Simulation summary

hafnon (HfSiO₄), complex formed by F at the O position and F at the O position, charge +1, spin 1/2, about C2 symmetry, nucleus: Hf with 8 O at 2.11 to 2.31 Å, 5.52 Å from the atom with the most spin, mean of 2 alike by HSE06 (remark: this charge is never the stable one) → spin density integrated over the atom's Voronoi cell 0.001 electrons, d-orbital spin population in the atom's PAW sphere 0.001 electrons
alpha-quartz SiO₂ (P3₂21), complex formed by Hf at the Si position and Hf at the Si position, charge +1, spin 1/2, about C1 symmetry, nucleus: Si with 4 O at 1.61 Å, 4.22 Å from the atom with the most spin by r2SCAN on HSE06 geometries → spin density integrated over the atom's Voronoi cell 0.000 electrons
β-Ga2O3 (C2/m), Mo on Ga's site, charge 0, spin 3/2, on the Ga site with 6 O at a mean 2.00 Å, about Cs symmetry, nucleus: Mo with 6 O at 2.06 to 2.13 Å, part of the defect and with the most spin by HSE06 → spin density integrated over the atom's Voronoi cell 2.453 electrons, s-projected spin magnetization within the atom's PAW sphere 0.010 electrons, integrated p spin density inside the atomic PAW sphere -0.003 electrons, d-orbital spin population in the atom's PAW sphere 2.192 electrons, atomic f spin population ρf (PAW sphere) 0.002 electrons
wurtzite GaN (P6₃mc), complex formed by Si at the Ga position and Mn at the Ga position, charge +1, spin 2, about Cs symmetry, nucleus: Mn with 4 N at 1.94 to 2.09 Å, part of the defect and with the most spin by DD-PBE0 on HSE06 geometries → spin density integrated over the atom's Voronoi cell 3.782 electrons
4H-SiC (P63mc), P on C's site next to interstitial O, 4H polytype, charge 0, spin 1/2, on the quasi-cubic site of C, about C1 symmetry, nucleus: P with 1 O at 1.56 Å and 3 Si at 2.11 to 2.14 Å, part of the defect, 2.91 Å from the atom with the most spin by HSE06 (remark: this charge is never the stable one; probably depends on the cell's size; sensitive to the k-mesh) → spin density integrated over the atom's Voronoi cell 0.052 electrons, s-projected spin magnetization within the atom's PAW sphere 0.006 electrons, integrated p spin density inside the atomic PAW sphere 0.020 electrons, d-orbital spin population in the atom's PAW sphere 0.005 electrons
rutile TiO₂, Pd at the Ti position, charge -1, spin 1/2, about D2h symmetry, nucleus: Ti with 6 O at 1.88 to 2.01 Å, 2.91 Å from the atom with the most spin, mean of 2 alike by DD-PBE0 on HSE06 geometries → spin density integrated over the atom's Voronoi cell 0.020 electrons
Si-I, complex formed by a substitutional Se dopant and a substitutional Au dopant, charge +2, spin 1/2, about Cs symmetry, nucleus: Si with 4 Si at 2.35 to 2.37 Å, 7.82 Å from the atom with the most spin, mean of 2 alike by HSE06 → spin density integrated over the atom's Voronoi cell 0.019 electrons, s-projected spin magnetization within the atom's PAW sphere 0.001 electrons, integrated p spin density inside the atomic PAW sphere 0.007 electrons, d-orbital spin population in the atom's PAW sphere 0.001 electrons
β-Si3N4 (P63/m), C on Si's site next to Hf on Si's site, charge -3, spin 1/2, about C1 symmetry, nucleus: Si with 4 N at 1.77 to 1.91 Å and 1 C at 1.93 Å, 1.93 Å from the atom with the most spin by DD-PBE0 on HSE06 geometries → spin density integrated over the atom's Voronoi cell 0.012 electrons
monoclinic HfO₂, Bi at the Hf position, charge 0, spin 1/2, about C1 symmetry, nucleus: Hf with 7 O at 2.03 to 2.24 Å, 3.93 Å from the atom with the most spin by r2SCAN on HSE06 geometries (remark: this charge is never the stable one) → spin density integrated over the atom's Voronoi cell 0.006 electrons
diamond-cubic Ge (Fd3̄m), complex formed by a substitutional S dopant and a substitutional C dopant, at the measured lattice, charge +1, spin 1/2, about C3v symmetry, nucleus: Ge with 4 Ge at 2.44 to 2.50 Å, 3.9 Å from the atom with the most spin, mean of 6 alike by DD-PBE0 on HSE06 geometries → spin density integrated over the atom's Voronoi cell 0.009 electrons
zinc-blende GaP (F-43m), P on Ga's site, charge -1, spin 1/2, about C3v symmetry, nucleus: Ga with 4 P at 2.36 Å, 7.77 Å from the atom with the most spin, mean of 6 alike by r2SCAN on HSE06 geometries → spin density integrated over the atom's Voronoi cell 0.006 electrons
monoclinic ZrO2 (P21/c), Si on Zr's site next to Si on Zr's site, charge -1, spin 1/2, about C1 symmetry, nucleus: Zr with 7 O at 2.03 to 2.31 Å, 5.79 Å from the atom with the most spin by HSE06 (remark: this charge is never the stable one) → spin density integrated over the atom's Voronoi cell 0.011 electrons, s-projected spin magnetization within the atom's PAW sphere 0.002 electrons, d-orbital spin population in the atom's PAW sphere 0.009 electrons
zinc-blende GaAs (F4̄3m), complex formed by the As vacancy and a Ga-on-As antisite defect, charge 0, spin 1/2, about C1 symmetry, nucleus: As with 4 Ga at 2.45 to 2.47 Å, 4.21 Å from the atom with the most spin by r2SCAN on HSE06 geometries → spin density integrated over the atom's Voronoi cell 0.024 electrons
bixbyite In2O3 (Ia-3), Hf on In's site next to interstitial O, charge 0, spin 1/2, on the In site with 6 O at a mean 2.19 Å, about C1 symmetry, nucleus: Hf with 7 O at 2.01 to 2.21 Å, part of the defect, 2.01 Å from the atom with the most spin by DD-PBE0 on HSE06 geometries (remark: this charge is never the stable one) → spin density integrated over the atom's Voronoi cell -0.018 electrons
rutile SnO2 (P42/mnm), Cd on Sn's site, charge -1, spin 1/2, about C2h symmetry, nucleus: Sn with 6 O at 2.04 to 2.07 Å, 2.04 Å from the atom with the most spin, mean of 2 alike by HSE06 → spin density integrated over the atom's Voronoi cell -0.002 electrons, s-projected spin magnetization within the atom's PAW sphere -0.003 electrons, integrated p spin density inside the atomic PAW sphere -0.002 electrons, d-orbital spin population in the atom's PAW sphere 0.004 electrons, atomic f spin population ρf (PAW sphere) 0.001 electrons
alpha-Al₂O₃ (R3̄c), complex formed by Mg at the Al position and C at the O position, charge 0, spin 1/2, about C1 symmetry, nucleus: Al with 5 O at 1.79 to 2.06 Å and 1 C at 2.00 Å, 2.0 Å from the atom with the most spin by DD-PBE0 on HSE06 geometries → spin density integrated over the atom's Voronoi cell 0.026 electrons